Computed values

We ran r2SCAN+rVV10 on ZrBi2 [Pnnm] and found that its spin polarization of the current (negative for minority spin) is 0.00 %, its r.m.s. velocity on the Fermi surface is 3.44 10⁵ m/s, its ωp,min over all directions is 1.22 eV, its ρλ is 79.9 10⁻¹⁶ Ω m², its minimum ρλ over the transport axes is 60.6 10⁻¹⁶ Ω m² and its (ρλ)_max (worst axis) is 130.9 10⁻¹⁶ Ω m². When hexagonal Ir1 Ni1 Zr1 [P6_3/mmc] is calculated with DFT-r2SCAN, the spin polarization of the current (negative for minority spin) is 0.00 %, the ωp,min over all directions is 4.15 eV, the free-carrier plasma frequency along the direction where it is highest is 4.90 eV, the ρλ is 12.3 10⁻¹⁶ Ω m², the minimum ρλ over the transport axes is 10.0 10⁻¹⁶ Ω m² and the (ρλ)_max (worst axis) is 14.0 10⁻¹⁶ Ω m². We ran r2SCAN+rVV10 on B2 YAu and found that its spin polarization of the current (negative for minority spin) is 0.00 %, its r.m.s. velocity on the Fermi surface is 7.44 10⁵ m/s, its ωp,min over all directions is 5.64 eV, its ρλ is 11.9 10⁻¹⁶ Ω m², its minimum ρλ over the transport axes is 11.9 10⁻¹⁶ Ω m² and its (ρλ)_max (worst axis) is 11.9 10⁻¹⁶ Ω m². When orthorhombic C4 Co1 Sc3 [Immm] is calculated with DFT-r2SCAN, the spin polarization of the current (negative for minority spin) is 0.00 %, the ωp,min over all directions is 1.29 eV, the free-carrier plasma frequency along the direction where it is highest is 2.64 eV, the ρλ is 30.6 10⁻¹⁶ Ω m², the minimum ρλ over the transport axes is 20.2 10⁻¹⁶ Ω m² and the (ρλ)_max (worst axis) is 74.3 10⁻¹⁶ Ω m². When cubic Pd1 Ti2 V1 [Fm-3m] is calculated with DFT-r2SCAN, the spin polarization of the current (negative for minority spin) is -34 %, the ωp,min over all directions is 3.32 eV, the free-carrier plasma frequency along the direction where it is highest is 3.32 eV, the ρλ is 12.8 10⁻¹⁶ Ω m², the minimum ρλ over the transport axes is 12.8 10⁻¹⁶ Ω m² and the (ρλ)_max (worst axis) is 12.8 10⁻¹⁶ Ω m². We ran DFT-r2SCAN on orthorhombic Ca1 Ge2 Ni1 [Cmcm] and found that its spin polarization of the current (negative for minority spin) is 0.00 %, its ωp,min over all directions is 3.78 eV, its free-carrier plasma frequency along the direction where it is highest is 5.52 eV, its ρλ is 13.9 10⁻¹⁶ Ω m², its minimum ρλ over the transport axes is 10.5 10⁻¹⁶ Ω m² and its (ρλ)_max (worst axis) is 20.6 10⁻¹⁶ Ω m². We ran r2SCAN+rVV10 on monoclinic Bi3 In1 Te4 [Pm] and found that its spin polarization of the current (negative for minority spin) is 0.00 %, its r.m.s. velocity on the Fermi surface is 3.10 10⁵ m/s, its ωp,min over all directions is 0.69 eV, its ρλ is 164.8 10⁻¹⁶ Ω m², its minimum ρλ over the transport axes is 132.8 10⁻¹⁶ Ω m² and its (ρλ)_max (worst axis) is 300.8 10⁻¹⁶ Ω m². When tetragonal Ag2 Ca1 Ge2 [I4/mmm] is calculated with DFT-r2SCAN, the spin polarization of the current (negative for minority spin) is 0.00 %, the ωp,min over all directions is 4.97 eV, the free-carrier plasma frequency along the direction where it is highest is 6.28 eV, the ρλ is 15.7 10⁻¹⁶ Ω m², the minimum ρλ over the transport axes is 12.0 10⁻¹⁶ Ω m² and the (ρλ)_max (worst axis) is 18.6 10⁻¹⁶ Ω m². When tetragonal Nb1 O4 Sr2 [I4/mmm] is calculated with DFT-r2SCAN, the spin polarization of the current (negative for minority spin) is 0.00 %, the ωp,min over all directions is 0.30 eV, the free-carrier plasma frequency along the direction where it is highest is 3.60 eV, the ρλ is 28.3 10⁻¹⁶ Ω m², the minimum ρλ over the transport axes is 18.9 10⁻¹⁶ Ω m² and the r.m.s. velocity on the Fermi surface is 4.60 10⁵ m/s. We ran DFT-r2SCAN on trigonal N3 Y2 Zr1 [P-3m1] and found that its spin polarization of the current (negative for minority spin) is 0.00 %, its ωp,min over all directions is 3.53 eV, its free-carrier plasma frequency along the direction where it is highest is 5.20 eV, its ρλ is 18.2 10⁻¹⁶ Ω m², its minimum ρλ over the transport axes is 15.1 10⁻¹⁶ Ω m² and its (ρλ)_max (worst axis) is 30.2 10⁻¹⁶ Ω m². When monoclinic Nb1 Pd2 Te3 [P2_1/m] is calculated with r2SCAN+rVV10, the spin polarization of the current (negative for minority spin) is 0.00 %, the r.m.s. velocity on the Fermi surface is 3.11 10⁵ m/s, the ωp,min over all directions is 1.12 eV, the ρλ is 33.8 10⁻¹⁶ Ω m², the minimum ρλ over the transport axes is 18.1 10⁻¹⁶ Ω m² and the (ρλ)_max (worst axis) is 116.2 10⁻¹⁶ Ω m². When ZrIn [P4/mmm] is calculated with DFT-r2SCAN, the spin polarization of the current (negative for minority spin) is 0.00 %, the ωp,min over all directions is 4.15 eV, the free-carrier plasma frequency along the direction where it is highest is 5.44 eV, the ρλ is 12.2 10⁻¹⁶ Ω m², the minimum ρλ over the transport axes is 10.7 10⁻¹⁶ Ω m² and the (ρλ)_max (worst axis) is 17.1 10⁻¹⁶ Ω m².